| Compound | Symmetry | Theory | Enthalpy of formation [eV/atom] | observed |
|---|---|---|---|---|
| orthorhombic CoTe2 | #61 | r²SCAN+rVV10 | -0.18 | CoTe2 (Pnnm): formation enthalpy -19.5 kcal/mol (measured at 603-723 K, corrected to 298 K with estimated heat capacity change, emf cell) |